Calculated properties

| Crystal | System | Functional | Remark | Initial-state In 1s core-level shift (CLS) from the mean In binding energy in the defect-free film [eV] | Defect-induced initial-state shift in the In 1s binding energy of the same atom [eV] |
|---|---|---|---|---|---|
| low-density amorphous InGaZnO4 (5.24 g/cm³) | In atom (bonded to 5 O; 3.09 Å from the defect) at an O vacancy (charge 0; the missing O was bonded to 1 In, 1 Ga and 1 Zn; nearest metals Zn at 1.6 Å, Ga at 1.8 Å, In at 2.5 Å, Zn at 2.6 Å and In at 3.1 Å) | r2SCAN meta-GGA | not checked against measurements; a learned potential made the glass; with the core hole its sign may differ | -0.16 | 0.03 |